Calculated properties

L12 TiAl₃ / PET-MAD-S 1.6 (machine-learned potential) / min. optical phonon freq. at Γ (imag. as negative): 275.0 cm-1
Mg₃Sc₂Rh [P4/mmm, No. 123] / GGA-PBEsol / incompressibility: 56 GPa